Simulation summary

Crystal, System, Functional, Remark, Result
interstitial Sb in amorphous Ta39Al14N47, "relaxed from the largest voids, mean over sites", RPBE on r²SCAN geometries, the same calculation in r2SCAN missed its lab check; a learned potential made the glass; other atoms move most in some hops; single hops understate the barrier to diffusion, "lowest single-hop migration barrier 2.21 eV; transition-state solution energy for the easiest hop, relative to bulk antimony 4.68 eV"
an extra V atom in amorphous WSi2, "relaxed from the largest voids, mean over sites", r²SCAN, this method missed its lab check; a learned potential made the glass; single hops understate the barrier to diffusion, "lowest single-hop migration barrier 1.36 eV; transition-state solution energy for the easiest hop, relative to bulk vanadium 0.66 eV"
interstitial Ta in amorphous W50Si20N30, "relaxed from the largest voids, mean over sites", RPBE on r²SCAN geometries, the same calculation in r2SCAN missed its lab check; a learned potential made the glass; other atoms move most in some hops; a lower path may be missing; some hops don't start from their lowest state; single hops understate the barrier to diffusion, lowest single-hop migration barrier 2.40 eV
an extra Be atom in amorphous Zr41Si11N48, "relaxed from the largest voids, mean over sites", PBEsol on r²SCAN geometries, the same calculation in r2SCAN missed its lab check; a learned potential made the glass; the glass settled further at some sites; single hops understate the barrier to diffusion, "lowest single-hop migration barrier 1.17 eV; transition-state solution energy for the easiest hop, relative to bulk beryllium 0.69 eV"
interstitial Be in amorphous Ta39Al14N47, "relaxed from the largest voids, mean over sites", r²SCAN, this method missed its lab check; a learned potential made the glass; single hops understate the barrier to diffusion, "lowest single-hop migration barrier 1.09 eV; transition-state solution energy for the easiest hop, relative to bulk beryllium 1.47 eV"
interstitial In in amorphous W39Si23N38, "relaxed from the largest voids, mean over sites", r²SCAN, this method missed its lab check; a learned potential made the glass; other atoms move most in some hops; single hops understate the barrier to diffusion, "lowest single-hop migration barrier 2.59 eV; transition-state solution energy for the easiest hop, relative to bulk indium 3.36 eV"
interstitial P in amorphous Ta50C25N25, "relaxed from the largest voids, mean over sites", r²SCAN, this method missed its lab check; a learned potential made the glass; other atoms move most in some hops; some hops don't start from their lowest state; the glass settled further at some sites; single hops understate the barrier to diffusion, "lowest single-hop migration barrier 1.83 eV; transition-state solution energy for the easiest hop, relative to bulk phosphorus 2.22 eV"
interstitial Sn in amorphous MoN, "relaxed from the largest voids, mean over sites", r²SCAN, this method missed its lab check; a learned potential made the glass; other atoms move most in some hops; some hops don't start from their lowest state; single hops understate the barrier to diffusion, "lowest single-hop migration barrier 1.89 eV; transition-state solution energy for the easiest hop, relative to bulk tin 3.40 eV"
interstitial Li in amorphous Cu50Zr50, "relaxed from the largest voids, mean over sites", PBEsol on r²SCAN geometries, the same calculation in r2SCAN missed its lab check; a learned potential made the glass; single hops understate the barrier to diffusion, lowest single-hop migration barrier 0.66 eV
an extra Zn atom in amorphous Ta50C25N25, "relaxed from the largest voids, mean over sites", RPBE on r²SCAN geometries, the same calculation in r2SCAN missed its lab check; a learned potential made the glass; single hops understate the barrier to diffusion, "lowest single-hop migration barrier 1.41 eV; transition-state solution energy for the easiest hop, relative to bulk zinc 2.48 eV"
interstitial Zn in amorphous Ru50Ta50, "relaxed from the largest voids, mean over sites", r²SCAN, this method missed its lab check; a learned potential made the glass; some hops end in hardly any well; single hops understate the barrier to diffusion, lowest single-hop migration barrier 1.25 eV
interstitial K in amorphous Ru80P20, "relaxed from the largest voids, mean over sites", r²SCAN, this method missed its lab check; a learned potential made the glass; a lower path may be missing; single hops understate the barrier to diffusion, lowest single-hop migration barrier 1.95 eV
interstitial Ti in amorphous Ti38B25N37, "relaxed from the largest voids, mean over sites", PBEsol on r²SCAN geometries, the same calculation in r2SCAN missed its lab check; a learned potential made the glass; other atoms move most in some hops; the glass settled further at some sites; single hops understate the barrier to diffusion, "lowest single-hop migration barrier 2.26 eV; transition-state solution energy for the easiest hop, relative to bulk titanium 0.19 eV"
an extra Ti atom in amorphous Ru46W28N26, "relaxed from the largest voids, mean over sites", RPBE on r²SCAN geometries, the same calculation in r2SCAN missed its lab check; a learned potential made the glass; other atoms move most in some hops; some hops don't start from their lowest state; the glass settled further at some sites; single hops understate the barrier to diffusion, "lowest single-hop migration barrier 1.15 eV; transition-state solution energy for the easiest hop, relative to bulk titanium -0.22 eV"
interstitial Ru in amorphous Ru50Ti50, "relaxed from the largest voids, mean over sites", RPBE on r²SCAN geometries, the same calculation in r2SCAN missed its lab check; a learned potential made the glass; the glass settled further at some sites; some hops end in hardly any well; single hops understate the barrier to diffusion, lowest single-hop migration barrier 1.05 eV
an extra Au atom in amorphous WN, "relaxed from the largest voids, mean over sites", PBEsol on r²SCAN geometries, the same calculation in r2SCAN missed its lab check; a learned potential made the glass; some hops end in hardly any well; single hops understate the barrier to diffusion, lowest single-hop migration barrier 1.82 eV